First-principles data

Formula; Space group; Functional; Volume [Å3/atom]
tetragonal TiCr2Ir3; P4_2/mcm; r²SCAN; 14.1
NiPtS2; Pm; r2SCAN+rVV10; 15.7
monoclinic KFeCrV2O8(OH); P2_1/m; r²SCAN; 12.8
monoclinic Mg2Sc2O5; P2/m; r²SCAN; 11.3
orthorhombic CaHfO; Cmcm; r²SCAN; 16.9
triclinic YAgTa2Te6; P-1; r2SCAN+rVV10; 28.3
Ca2UO5; P21/c; r²SCAN; 14.6
MgInAsTe; Pmn21; r2SCAN+rVV10; 30.5